crystal; symmetry; system; method; calculated lowest direct bandgap [eV]
SnTiBa2O6; P4/mmm, tetragonal; +1.5% uniaxial strain parallel to [001]; GW (G0W0 from PBE); 3.397